First-principles data

silicon-I, B at a substitutional site complexed with Ga at a substitutional site, charge -1, spin 1/2, about C3v symmetry, nucleus: Si with 4 Si at 2.36 to 2.37 Å, 6.08 Å from the atom with the most spin, mean of 3 alike; DFT-HSE06 (remark: probably depends on the cell's size; the isotropic part lacks core polarization); principal ²⁹Si hyperfine value (smallest in size) -2.03 MHz; principal ²⁹Si hyperfine value (middle in size) -2.19 MHz; principal ²⁹Si hyperfine value (largest in size) -12.2 MHz
β-silicon nitride, C substituting for Si complexed with the N vacancy, charge 0, spin 1/2, on the N site with 3 Si at a mean 1.73 Å, about Cs symmetry, nucleus: Si with 3 N at 1.75 to 1.77 Å, 3.28 Å from the atom with the most spin; DFT-HSE06 (remark: the isotropic part lacks core polarization); principal ²⁹Si hyperfine value (smallest in size) -8.31 MHz; principal ²⁹Si hyperfine value (middle in size) -8.42 MHz; principal ²⁹Si hyperfine value (largest in size) -12.5 MHz
4H-silicon carbide, Si vacancy, 4H polytype, charge -2, spin 1, on the quasi-cubic site of Si, about Cs symmetry, nucleus: Si with 4 C at 1.82 to 1.90 Å, 3.69 Å from the atom with the most spin, mean of 2 alike; DFT-HSE06 (remark: not fully relaxed; the isotropic part lacks core polarization); principal ²⁹Si hyperfine value (smallest in size) 12.8 MHz; principal ²⁹Si hyperfine value (middle in size) 12.9 MHz; principal ²⁹Si hyperfine value (largest in size) 13.4 MHz
alpha-quartz SiO2 in P3221, C on Si's site next to Sn on Si's site, charge +1, spin 1/2, about C1 symmetry, nucleus: Si with 4 O at 1.61 to 1.62 Å, 4.22 Å from the atom with the most spin; DFT-HSE06 (remark: the isotropic part lacks core polarization); principal ²⁹Si hyperfine value (smallest in size) 0.84 MHz; principal ²⁹Si hyperfine value (middle in size) 1.31 MHz; principal ²⁹Si hyperfine value (largest in size) 1.32 MHz